Computed values

HSE06 run on MnPd₃ (R3̄m) finished: calculated energy band gap = 0.0 eV
HSE06 run on Ba₂Ag₂SeTeBr₂ (P4mm) finished: calculated energy band gap = 2.0 eV